DFT results

r2SCAN+rVV10 predicts that ScSi (001)/NaHF₂ (011̄2) (remark: this method failed a lab check: work of separation) has a work of separation of 0.78 J/m2.

r2SCAN+rVV10 gives KHoS₂ (101̄1)/AgAlS₂ (110) a work of separation of 0.70 J/m2, a minimum distance across the interface d_min of 2.23 Å and an interface dipole of -2.10 eV.

r2SCAN with HSE06 band edges predicts that the ScNiGa₂/Ge (001) interface (remark: this method failed its lab check) has an n-type Schottky barrier of 0.37 eV and a p-type Schottky barrier of 0.28 eV.

HSE06 hybrid DFT gives I-42d AgInSe2(110) on F-43m InAs(110) (remark: not checked against measurements) a valence band step from the substrate to the film of -0.48 eV and a conduction band step from the substrate to the film of 0.12 eV.